Calculated properties

Q: What does r2SCAN, contact part give for Cs3KFeCrO8 [P3m1]?
A: The contact contribution to the magnetic hyperfine field at the Fe site is 7.1 T.